* FeSeS (Pbca): r2SCAN+rVV10 modulus of rigidity 122 GPa, Young's modulus 285 GPa
* IrSb$_2$ (P2$_1$/c, #14): r2SCAN+rVV10 modulus of rigidity 84 GPa, Young's modulus 209 GPa